{"compound": "a single Ag adatom on Cu(100) under 1.5% of biaxial tension", "method": "r2SCAN+rVV10", "shortest adatom–Cu bond length at the saddle point of the hop with the lowest activation energy [Å]": 2.46, "height above the topmost atom of the clean surface at the saddle point of the lowest-barrier hop [Å]": 2.01, "QTAIM (Bader) charge at the saddle point of the lowest-barrier hop [e]": -0.02, "absolute Hirshfeld spin moment of the adatom at the saddle point of the easiest hop [μ_B]": 0.00}